an isolated pair of neutral Al and Co atoms (lowest electronic state found, classical scattering by the repulsive part of the potential, by centre-of-mass energy) was studied in scalar-relativistic r²SCAN (remark: not checked against measurements), where its momentum-transfer cross section at 100 eV equals 2.81 Å², its momentum-transfer cross section at 300 eV equals 1.69 Å², its momentum-transfer cross section at 1000 eV equals 0.811 Å² and its momentum-transfer cross section at 3000 eV equals 0.371 Å².
Within scalar-relativistic Hartree-Fock, the Ca–Sr pair (neutral atoms, isolated) (energies in the center-of-mass system, classical scattering by the repulsive branch of the lowest state identified) (remark: not checked against measurements) is found to have a momentum-transfer cross section at 100 eV of 4.66 Å², a momentum-transfer cross section at 300 eV of 2.62 Å², a momentum-transfer cross section at 1000 eV of 1.27 Å² and a momentum-transfer cross section at 3000 eV of 0.605 Å².
the P–Re pair (neutral atoms, isolated) (energies in the center-of-mass system, classical scattering by the repulsive branch of the lowest state identified) was studied in scalar-relativistic PBE0 (remark: not checked against measurements), where its momentum-transfer cross section at 100 eV equals 3.97 Å², its momentum-transfer cross section at 300 eV equals 2.47 Å², its momentum-transfer cross section at 1000 eV equals 1.30 Å² and its momentum-transfer cross section at 3000 eV equals 0.667 Å².
Within scalar-relativistic ωB97M-V, an isolated pair of neutral Co and Cs atoms (lowest electronic state found, classical scattering by the repulsive part of the potential, by centre-of-mass energy) (remark: not checked against measurements) is found to have a momentum-transfer cross section at 100 eV of 4.26 Å², a momentum-transfer cross section at 300 eV of 2.75 Å², a momentum-transfer cross section at 1000 eV of 1.54 Å² and a momentum-transfer cross section at 3000 eV of 0.815 Å².
Within scalar-relativistic MP2, the Zn–Sb pair (neutral atoms, isolated) (energies in the center-of-mass system, classical scattering by the repulsive branch of the lowest state identified) (remark: not checked against measurements) is found to have a momentum-transfer cross section at 100 eV of 4.42 Å² and a momentum-transfer cross section at 300 eV of 2.86 Å².
the K–Ni pair (neutral atoms, isolated) (energies in the center-of-mass system, classical scattering by the repulsive branch of the lowest state identified) was studied in scalar-relativistic CCSD(T) (remark: not checked against measurements; less sure, as one determinant describes the pair poorly), where its momentum-transfer cross section at 100 eV equals 3.03 Å², its momentum-transfer cross section at 300 eV equals 1.83 Å², its momentum-transfer cross section at 1000 eV equals 0.987 Å² and its momentum-transfer cross section at 3000 eV equals 0.480 Å².
Within scalar-relativistic PBE0, the Se–Sr pair (neutral atoms, isolated) (energies in the center-of-mass system, classical scattering by the repulsive branch of the lowest state identified) (remark: not checked against measurements) is found to have a momentum-transfer cross section at 100 eV of 4.75 Å², a momentum-transfer cross section at 300 eV of 2.84 Å², a momentum-transfer cross section at 1000 eV of 1.48 Å² and a momentum-transfer cross section at 3000 eV of 0.784 Å².
the O–Bi pair (neutral atoms, isolated) (energies in the center-of-mass system, classical scattering by the repulsive branch of the lowest state identified) was studied in scalar-relativistic ωB97M-V (remark: not checked against measurements), where its momentum-transfer cross section at 100 eV equals 3.42 Å², its momentum-transfer cross section at 300 eV equals 2.07 Å², its momentum-transfer cross section at 1000 eV equals 1.05 Å² and its momentum-transfer cross section at 3000 eV equals 0.503 Å².